Calculated properties

At the CHGNet 0.3.0 (machine-learned potential) level, ThPt$_{2}$Si$_{2}$ [P4/nmm, No. 129] shows a volume of 18 Å³ per atom.